Simulation summary

Task: estimate the HSE06 result for Ru₆Hf₂C (Fm3̄m) (remark: doubtful: it includes the strain energy of another functional's geometry).
Answer: energy of formation -0.47 eV/atom

Q: What does TM give for Cu₄SrP₂ (R3̄m)?
A: The energy of formation is -0.43 eV/atom.